Calculations on hexagonal PbGe5Se6 (P-62m) with HSE12s (remark: doubtful: the cell and its end members may not have kept one structure) yield a mixing energy relative to PbSe and GeSe in the P63/mmc structure of 12.25 meV atom⁻¹.
Calculations on hexagonal Pb5GeSe6 (P-62m) with HSE12s (remark: doubtful: the cell and its end members may not have kept one structure) yield a mixing energy relative to PbSe and GeSe in the P63/mmc structure of 14.47 meV atom⁻¹.